## Cu3Mg3Ca in P6_3/m, no. 176, (0001)-oriented surface, film thickness 10.6 Å
GGA-PBEsol results
surface energy: 0.92 J/m²

## RhCa2F8 in C2/m, no. 12, (001)-oriented surface, film thickness 4.2 Å
vdW-DF2 results
remark: doubtful: it includes the strain energy of another functional's geometry
surface energy: 0.48 J/m²

## Pd2AgSb in Fm-3m, (110) surface, 11.4 Å film
DFT-LDA results
remark: doubtful: it includes the strain energy of another functional's geometry
surface energy: 1.12 J/m²

## delta-Mn2GeO4, (010)-oriented surface, film thickness 4.6 Å
r2SCAN+rVV10 results
remark: not the ground state
surface energy: 1.40 J/m²

## VPbO3Cl in Pnma, no. 62, (001)-oriented surface, film thickness 7.1 Å
HSE results
surface energy: 0.19 J/m²

## CuAu-type BiLi, (110)-oriented surface, film thickness 21.3 Å
r2SCAN+SOC results
remark: doubtful: it includes the strain energy of another functional's geometry
surface energy: 0.31 J/m²

## PtRb2Te2 in Immm, no. 71, (100)-oriented surface, film thickness 10.0 Å
PET-OMat-S (machine-learned potential) results
surface energy: 0.57 J/m²

## Ti3Pd4 in I4/mmm, (001) surface, 10.2 Å film
r2SCAN+SOC results
remark: doubtful: it includes the strain energy of another functional's geometry
surface energy: 2.22 J/m²

## Ga2Pd4LaCa in P-6m2, no. 187, (11-20)-oriented surface, film thickness 4.4 Å
WC results
remark: doubtful: it includes the strain energy of another functional's geometry
surface energy: 1.20 J/m²

## Ni8Pt in I4/mmm, no. 139, (101)-oriented surface, film thickness 12.8 Å
MEAM (force field) results
surface energy: 1.84 J/m²

## Ir3Mn in Pm-3m, no. 221, (111)-oriented surface, film thickness 8.7 Å
HSE results
remark: doubtful: it includes the strain energy of another functional's geometry
surface energy: 2.11 J/m²

## In2Zn2O5 in R3m, no. 160, (11-20)-oriented surface, film thickness 6.9 Å
GGA-PBEsol results
surface energy: 0.87 J/m²

## MoTi2Sb in P4/mmm, no. 123, (110)-oriented surface, film thickness 12.0 Å
r2SCAN+SOC results
surface energy: 1.34 J/m²

## FeCo5 in P-62m, (10-10) surface, 7.4 Å film
HSE results
remark: doubtful: it includes the strain energy of another functional's geometry
surface energy: 1.45 J/m²

## FePt2 in I4/mmm, (001) surface, 22.6 Å film
HSE12s results
remark: doubtful: it includes the strain energy of another functional's geometry
surface energy: 1.34 J/m²

## Nb3Ta10 in P-1, no. 2, (010)-oriented surface, film thickness 16.2 Å
r²SCAN results
surface energy: 2.85 J/m²

## Ir3Sc2Y in P4/mmm, no. 123, (110)-oriented surface, film thickness 9.1 Å
PET-OMat-S (machine-learned potential) results
surface energy: 1.55 J/m²

## Zn4RhZr5 in P4/mmm, no. 123, (110)-oriented surface, film thickness 9.4 Å
PET-OMat-S (machine-learned potential) results
surface energy: 1.48 J/m²

## RuTi3 in Cmcm, no. 63, (010)-oriented surface, film thickness 4.4 Å
r²SCAN results
surface energy: 2.12 J/m²

## Zn2Ba2PAsO in Cm, no. 8, (010)-oriented surface, film thickness 8.1 Å
GGA-PBEsol results
surface energy: 0.84 J/m²

## Au4Pd3Y in Immm, no. 71, (100)-oriented surface, film thickness 9.9 Å
GAM results
remark: doubtful: it includes the strain energy of another functional's geometry
surface energy: 1.04 J/m²

## NbTe4 in P4/mcc, no. 124, (100)-oriented surface, film thickness 13.0 Å
DFT-LDA results
remark: doubtful: it includes the strain energy of another functional's geometry
surface energy: 0.27 J/m²

## Rh2Ta in Pnma, no. 62, (001)-oriented surface, film thickness 8.2 Å
GGA-PBEsol results
surface energy: 2.53 J/m²

## La5PAs4 in Immm, no. 71, (010)-oriented surface, film thickness 6.1 Å
PET-OMat-S (machine-learned potential) results
surface energy: 0.53 J/m²

## IrB2 in Pmmn, no. 59, (001)-oriented surface, film thickness 8.0 Å
HSE results
remark: doubtful: it includes the strain energy of another functional's geometry
surface energy: 2.61 J/m²

## AlNi5 in Pmmn, no. 59, (001)-oriented surface, film thickness 9.9 Å
MEAM (force field) results
surface energy: 2.13 J/m²

## Cu2CeMg in P6_3/mmc, no. 194, (10-10)-oriented surface, film thickness 11.8 Å
MACE-MPA-0 (machine-learned potential) results
surface energy: 1.20 J/m²

## CdPb3SeTe3 in Cm, no. 8, (010)-oriented surface, film thickness 8.8 Å
r²SCAN results
surface energy: 0.28 J/m²

## BeK2Rb2As2 in R-3m, no. 166, (11-20)-oriented surface, film thickness 14.2 Å
rVV10 results
remark: doubtful: it includes the strain energy of another functional's geometry
surface energy: 0.38 J/m²

## Ag3Pt in Pm-3m, no. 221, (311)-oriented surface, film thickness 3.6 Å
GGA-PBEsol results
surface energy: 1.46 J/m²

## thortveitite-type Sc2Ge2O7, (110)-oriented surface, film thickness 15.4 Å
rigid-ion Morse (force field) results
surface energy: 1.09 J/m²

## 1T-PdSe2, (11-20)-oriented surface, film thickness 9.4 Å
HISS results
remark: doubtful: it includes the strain energy of another functional's geometry
surface energy: 0.46 J/m²